Simulation summary

transition-state theory on r²SCAN+rVV10 gives the reaction Hf(OiPr)4 → C12H27HfO4* + H* (by C-H scission; Hf(OiPr)4 = tetraisopropoxohafnium) on bare (111) face of copper (1.48 nm² cell, gas at 10 Pa) (remark: this method missed its lab check on sticking probabilities) an Arrhenius E_a of the reaction from the adsorbed state at 250 °C of 0.81 eV, a log10 of the prefactor of the reaction from the adsorbed state in s⁻¹ at 250 °C of 12.4, a log10 of the rate constant from the adsorbed state in s⁻¹ at 250 °C of 4.6 and a log10 of the backward rate constant (s⁻¹) at 250 °C of 9.8.
transition-state theory on ωB97M-V//r²SCAN+rVV10 gives the reaction O-H* + SiH2I2 → O-SiH2I* + HI at a full inhibitor layer of (dimethylamino)trimethylsilane (bound by SiMe3(NMe2) + H* → SiC3H9* + C2H7N; 2.8 per nm²), less one molecule per cell, on amorphous SiO2 surface with an OH density of 4.1 nm⁻² (1.45 nm² cell, gas at 10 Pa) (remark: not checked against measurements; from a constrained structure, not a true saddle; one patch of a glass that a learned potential made; the slab has a lower form; with estimated vibrations) an Arrhenius E_a of the reaction from the adsorbed state at 400 °C of 0.84 eV, a log10 of the rate constant from the adsorbed state in s⁻¹ at 400 °C of 5.7, a log10 of the backward rate constant (s⁻¹) at 400 °C of 4.9 and a log10 γ (γ = reaction probability per collision) at 400 °C of -7.7.
transition-state theory on r²SCAN+rVV10 gives the reaction Mo(CO)6 → Mo(CO)5* + CO on hydroxyl-covered (-111) face of monoclinic-phase HfO2 with 2.3 singly coordinated and 2.3 bridging OH species per nm² (1.31 nm² cell, gas at 10 Pa) (remark: this method missed its lab check on sticking probabilities; with estimated vibrations) an Arrhenius E_a of the reaction from the adsorbed state at 250 °C of 1.26 eV, a log10 of the prefactor of the reaction from the adsorbed state in s⁻¹ at 250 °C of 13.3, a log10 of the rate constant from the adsorbed state in s⁻¹ at 250 °C of 1.1, a log10 of the backward rate constant (s⁻¹) at 250 °C of 2.5 and a log10 γ (γ = reaction probability per collision) at 250 °C of -8.5.
transition-state theory on rev-vdW-DF2//r²SCAN+rVV10 predicts that the reaction [C4H9S]* + MoO2Cl2 → Cl* + [C4H9S]MoO2Cl* at a full inhibitor layer of butanethiol (bound by BuSH → C4H9S* + ½ H2; 6.1 per nm²) on bare (110) face of tungsten (1.48 nm² cell, gas at 10 Pa) (remark: not checked against measurements; from a constrained structure, not a true saddle; the adsorbed precursor is ionized, so this holds only at about one per cell; the top may be a constrained point on the way into the layer; with estimated vibrations) has an Arrhenius E_a of the reaction from the adsorbed state at 400 °C of 2.63 eV and a log10 of the rate constant from the adsorbed state in s⁻¹ at 400 °C of -7.7.
transition-state theory on rev-vdW-DF2//r²SCAN+rVV10 gives the reaction N-H* + Hf(NMe2)4 → N-Hf(NMe2)3* + HNMe2 (Hf(NMe2)4 = tetrakis(dimethylamido)hafnium) at a full inhibitor layer of benzoic acid (bound by PhCOOH + NH2* → C7H5O2* + NH3; 4.3 per nm²) on amorphous Si3N4 with 4.3 NH2 and 4.3 NH per nm² (1.16 nm² cell, gas at 10 Pa) (remark: not checked against measurements; from a constrained structure, not a true saddle; its edge-sharing tetrahedra may be unusually reactive; one patch of a glass that a learned potential made; the slab has a lower form; with estimated vibrations) an Arrhenius E_a of the reaction from the adsorbed state at 250 °C of 8.28 eV, a log10 of the rate constant from the adsorbed state in s⁻¹ at 250 °C of -71.2 and a log10 γ (γ = reaction probability per collision) at 250 °C of -84.9.
transition-state theory on optB88-vdW//r²SCAN+rVV10 gives the reaction AlH3(NMe3) → AlH2(NMe3)* + H* (AlH3(NMe3) = trihydrido(trimethylamine)aluminium) at a full inhibitor layer of butanethiol (bound by BuSH → C4H9S* + ½ H2; 5.7 per nm²) on bare (0001) face of ruthenium (1.57 nm² cell, gas at 10 Pa) (remark: not checked against measurements; from a constrained structure, not a true saddle; other bonds change too; the inhibitors move aside, over an unknown barrier; the top may be a constrained point on the way into the layer; with estimated vibrations) an Arrhenius E_a of the reaction from the adsorbed state at 250 °C of 2.51 eV, a log10 of the rate constant from the adsorbed state in s⁻¹ at 250 °C of -12.1, a log10 of the backward rate constant (s⁻¹) at 250 °C of -5.0 and a log10 γ (γ = reaction probability per collision) at 250 °C of -25.5.
transition-state theory on r²SCAN+rVV10 gives the reaction MoCl5 → MoCl4* + Cl* at a full inhibitor layer of (dimethylamino)trimethylsilane (bound by SiMe3(NMe2) → SiC5H14N* + ½ H2; 1.9 per nm²), less one molecule per cell, on bare cubic TaN(100), distorted (1.54 nm² cell, gas at 10 Pa) (remark: not checked against measurements; its electronic state is in doubt; the ideal slab's distortion is peculiar to this cell; with estimated vibrations) an Arrhenius E_a of the reaction from the adsorbed state at 400 °C of 0.79 eV, a log10 of the prefactor of the reaction from the adsorbed state in s⁻¹ at 400 °C of 13.2, a log10 of the rate constant from the adsorbed state in s⁻¹ at 400 °C of 7.3, a log10 of the backward rate constant (s⁻¹) at 400 °C of 6.3 and a log10 of the forward rate per site in s⁻¹ at 400 °C, ignoring the reverse reaction of 4.1.
transition-state theory on r²SCAN+rVV10 gives the reaction [C4H11O3Si]* + Mo(CO)6 → [C4H11O3Si]Mo(CO)5* + CO at a full inhibitor layer of butyltrihydroxysilane (bound by Si(nBu)(OH)3 → SiC4H11O3* + ½ H2; 5.6 per nm²), less one molecule per cell, on bare (100) face of TiN (1.78 nm² cell, gas at 10 Pa) (remark: not checked against measurements; a higher saddle may lie on the way; a structure isn't fully relaxed; from a constrained structure, not a true saddle; its electronic state is in doubt; with estimated vibrations) an Arrhenius E_a of the reaction from the adsorbed state at 250 °C of 2.75 eV, a log10 of the prefactor of the reaction from the adsorbed state in s⁻¹ at 250 °C of 10.6 and a log10 of the rate constant from the adsorbed state in s⁻¹ at 250 °C of -15.9.
transition-state theory on rev-vdW-DF2//r²SCAN+rVV10 predicts that the reaction O-H* + Ru(EtCp)2 → O-Ru(EtCp)* + EtCpH (Ru(EtCp)2 = bis(ethylcyclopentadienyl)ruthenium) at a full inhibitor layer of aniline (bound by aniline + OH* → C6H6N* + H2O; 2.7 per nm²), less one molecule per cell, on amorphous MoO3 with 4.1 OH per nm² (a model of molybdenum's native oxide) (1.46 nm² cell, gas at 10 Pa) (remark: not checked against measurements; an unconfirmed saddle; one patch of a glass that a learned potential made; with estimated vibrations) has an Arrhenius E_a of the reaction from the adsorbed state at 250 °C of 0.25 eV, a log10 of the rate constant from the adsorbed state in s⁻¹ at 250 °C of 10.6 and a log10 γ (γ = reaction probability per collision) at 250 °C of -11.4.
transition-state theory on rev-vdW-DF2//r²SCAN+rVV10 gives the reaction O-H* + MoO2Cl2 → O-MoO2Cl* + HCl at a full inhibitor layer of pinacolborane (bound by HBpin + H* → BC6H12O2* + H2; 2.7 per nm²), less one molecule per cell, on amorphous Al2O3 with 7.2 OH per nm² (1.11 nm² cell, gas at 10 Pa) (remark: not checked against measurements; one patch of a glass that a learned potential made; the slab has a lower form; with estimated vibrations) an Arrhenius E_a of the reaction from the adsorbed state at 400 °C of 0.82 eV, a log10 of the rate constant from the adsorbed state in s⁻¹ at 400 °C of 7.1 and a log10 γ (γ = reaction probability per collision) at 400 °C of -2.8.
transition-state theory on rev-vdW-DF2//r²SCAN+rVV10 predicts that the reaction Ru(EtCp)2 → C14H17Ru* + H* (by C-H scission; Ru(EtCp)2 = bis(ethylcyclopentadienyl)ruthenium) on amorphous RuO2 film on Ru(0001) bearing 3.8 OH/nm² (model of the native oxide on Ru) (1.57 nm² cell, gas at 10 Pa) (remark: this method missed its lab check on sticking probabilities; an approximate top, which may be no true saddle; its electronic state is in doubt; one patch of a glass that a learned potential made) has an Arrhenius E_a of the reaction from the adsorbed state at 250 °C of 0.71 eV, a log10 of the rate constant from the adsorbed state in s⁻¹ at 250 °C of 5.9, a log10 of the backward rate constant (s⁻¹) at 250 °C of 1.8 and a log10 of the forward rate per site in s⁻¹ at 250 °C, ignoring the reverse reaction of 1.4.
transition-state theory on r²SCAN+rVV10 predicts that the reaction Mo(CO)5* + H2 → Mo(CO)5(H2) (which leaves the surface) on wurtzite CoO(0001) with 5.7 bridging OH per nm² (a model of cobalt's native oxide), carrying the product of Mo(CO)6 → Mo(CO)5* + CO (1.40 nm² cell, gas at 10 Pa) (remark: not checked against measurements) has an Arrhenius E_a of the reaction from the adsorbed state at 250 °C of 0.81 eV, a log10 of the prefactor of the reaction from the adsorbed state in s⁻¹ at 250 °C of 11.6, a log10 of the rate constant from the adsorbed state in s⁻¹ at 250 °C of 3.8, a log10 of the backward rate constant (s⁻¹) at 250 °C of 9.7 and a log10 γ (γ = reaction probability per collision) at 250 °C of -9.0.
transition-state theory on r²SCAN+rVV10 predicts that the reaction [C2H5O]* + MoCl5 → Cl* + [C2H5O]MoCl4 at a full inhibitor layer of ethanol (bound by EtOH + OH* → C2H5O* + H2O; 4.5 per nm²) on hydroxylated m-ZrO2(-111) with 4.5 bridging OH/nm² (1.33 nm² cell, gas at 10 Pa) (remark: not checked against measurements; from a constrained structure, not a true saddle; the top may be a constrained point on the way into the layer; with estimated vibrations) has an Arrhenius E_a of the reaction from the adsorbed state at 400 °C of 0.11 eV, a log10 of the prefactor of the reaction from the adsorbed state in s⁻¹ at 400 °C of 12.0, a log10 of the rate constant from the adsorbed state in s⁻¹ at 400 °C of 11.1 and a log10 γ (γ = reaction probability per collision) at 400 °C of -1.7.
transition-state theory on HSE06-D3(BJ)//r²SCAN+rVV10 predicts that the reaction O-H* + RuO4 → O-RuO3(OH)* on GaN(0001) with θ(OH) = 0.75 and θ(H2O) = 0.25 per top-layer Ga atom (1.05 nm² cell, gas at 10 Pa) (remark: r2SCAN+rVV10 missed its lab check on sticking probabilities; a higher saddle may lie on the way; a lower path may exist; its electronic state is in doubt; other bonds change too; the polar slab has an unscreened field; the slab has a lower form) has an Arrhenius E_a of the reaction from the adsorbed state at 250 °C of 1.00 eV, a log10 of the rate constant from the adsorbed state in s⁻¹ at 250 °C of 1.1, a log10 of the backward rate constant (s⁻¹) at 250 °C of 10.7 and a log10 of the forward rate per site in s⁻¹ at 250 °C, ignoring the reverse reaction of -6.8.
transition-state theory on HSE06-D3(BJ)//r²SCAN+rVV10 gives the reaction Ru(tmm)(CO)3 → Ru(tmm)(CO)2* + CO (Ru(tmm)(CO)3 = tricarbonyl(trimethylenemethane)ruthenium) on H-passivated Si(110) with a single H bonded to every outermost Si atom (1.25 nm² cell, gas at 10 Pa) (remark: r2SCAN+rVV10 missed its lab check on sticking probabilities) an Arrhenius E_a of the reaction from the adsorbed state at 250 °C of 1.76 eV, a log10 of the rate constant from the adsorbed state in s⁻¹ at 250 °C of -3.9, a log10 of the backward rate constant (s⁻¹) at 250 °C of 1.9 and a log10 γ (γ = reaction probability per collision) at 250 °C of -17.4.
transition-state theory on r²SCAN+rVV10 gives the reaction Mo(CO)6 → Mo(CO)6* (between the inhibitors) at a full inhibitor layer of iodoethane (bound by EtI → C2H5* + I*; 2.6 per nm²) on bare (110) face of molybdenum (1.54 nm² cell, gas at 10 Pa) (remark: not checked against measurements; from a constrained structure, not a true saddle; the inhibitors move aside, over an unknown barrier; the top is only an upper limit; the top may be a constrained point on the way into the layer; with estimated vibrations) an Arrhenius E_a of the reaction from the adsorbed state at 250 °C of 0.27 eV, a log10 of the prefactor of the reaction from the adsorbed state in s⁻¹ at 250 °C of 13.5, a log10 of the rate constant from the adsorbed state in s⁻¹ at 250 °C of 10.8, a log10 of the backward rate constant (s⁻¹) at 250 °C of -9.7 and a log10 γ (γ = reaction probability per collision) at 250 °C of -3.3.